Simulation summary

According to DFT-PBEsol, hexagonal V2CrB6 (No. 191) has a net magnetic moment μ of 0.1 μB per atom. At the PBEsol+D3(BJ) level, trigonal Cu2AsCl (No. 156) (at 3 GPa) shows a V/N of 15 Å^3/atom.